AlAsO3 [R-3] by DFT-r2SCAN => formation energy per atom -2.29 eV per atom
B$_4$NaO$_8$Sm [P2$_1$2$_1$2] by DFT-r2SCAN => formation energy per atom -2.80 eV per atom
IrVO4 [Cc] by DFT-r2SCAN => formation energy per atom -1.77 eV per atom
AlCaN$_3$Si [Cc] by DFT-r2SCAN => formation energy per atom -1.53 eV per atom
InMnPt$_6$ [Fm$\bar{3}$m] by DFT-r2SCAN => formation energy per atom -0.45 eV per atom
Ni$_4$RhSc [F$\bar{4}$3m] by DFT-PBEsol => formation energy per atom -0.31 eV per atom
CrMnO$_4$Ra [Cc] by DFT-r2SCAN => formation energy per atom -2.37 eV per atom
MgRuRhSb [P4/nmm] by DFT-r2SCAN => formation energy per atom -0.43 eV per atom
GdCr2GeAs [I4mm] by DFT-r2SCAN => formation energy per atom -0.59 eV per atom
Br$_2$Cu$_3$O$_4$Ra$_2$ [I4/mmm] by DFT-r2SCAN => formation energy per atom -1.61 eV per atom
PmCuSi [P63/mmc] by DFT-r2SCAN => formation energy per atom -0.70 eV per atom
BiZnO2I [P4mm] by DFT-PBE => formation energy per atom -1.09 eV per atom
Ba2Fe2O5 [I4/mmm] by r2SCAN+rVV10 => formation energy per atom -2.24 eV per atom
Al$_5$Ca$_3$Ga$_4$ [P4/mmm] by DFT-r2SCAN => formation energy per atom -0.21 eV per atom
GaNiTi [P$\bar{6}$2m], no spin by DFT-r2SCAN => formation energy per atom -0.58 eV per atom
InLiTe$_2$ [P$\bar{4}$m2] by DFT-PBE => formation energy per atom -0.63 eV per atom
B$_2$Ir$_7$La$_3$ [R$\bar{3}$m] by DFT-r2SCAN => formation energy per atom -0.74 eV per atom
ZnMn2O4 [I41/amd] by DFT-PBE => formation energy per atom -1.61 eV per atom [experimental value: formation enthalpy = -1337 kJ/mol (hetaerolite, 298.15 K)]
Li5GeAs3 [Imm2] by DFT-r2SCAN => formation energy per atom -0.64 eV per atom
Mn$_2$MoO$_6$Ta [R3] by r2SCAN+U => formation energy per atom -2.44 eV per atom
B$_4$ReTc [Pmmn] by DFT-r2SCAN => formation energy per atom -0.47 eV per atom
VClF2 [C2/c] by r2SCAN+U => formation energy per atom -2.55 eV per atom
I$_4$KRh [P2/c] by r2SCAN+rVV10 => formation energy per atom -0.67 eV per atom
KNiCoF6 [P4mm] by r2SCAN+U => formation energy per atom -2.41 eV per atom
CuHfKSe$_3$ [Cmcm] by DFT-HSE06 => formation energy per atom -1.28 eV per atom
K$_2$Co(HPO$_3$)$_2$·2H$_2$O [C2/m] by DFT-r2SCAN => formation energy per atom -1.59 eV per atom
Sr2LaInS4 [P4/mmm] by r2SCAN+rVV10 => formation energy per atom -1.99 eV per atom
CrFe$_3$O$_6$ [R32] by DFT-HSE06 => formation energy per atom -1.90 eV per atom
MgO$_3$S [R$\bar{3}$] by vdW-DF3-opt2 => formation energy per atom -1.93 eV per atom [experimental value: MgO3S (phase not stated): formation enthalpy = -241 kcal/mol (298 K)]
GeHf$_2$Ni$_2$Si [P2$_1$/m] by DFT-r2SCAN => formation energy per atom -0.84 eV per atom
BGaMgO$_4$ [I$\bar{4}$] by DFT-r2SCAN => formation energy per atom -2.52 eV per atom
Ga$_2$Mo$_4$Ni$_3$ [I4/mmm] by DFT-PBE => formation energy per atom -0.06 eV per atom